Crystal  Case  Functional  Remark  Formation energy in charge state 0 [eV]  Formation energy in charge state -2 [eV]
low-density amorphous InGaZnO4 (5.53 g/cm³) containing one interstitial O2 molecule  at a void-edge site hosting molecular O2 (S = 1) at q = 0, neither O coordinated to a metal, EF = EC, O2 gas reference  r2SCAN  a learned potential made the glass; not checked against measurements, and a related check on crystals missed; without dispersion; one site in one model  0.25  -0.60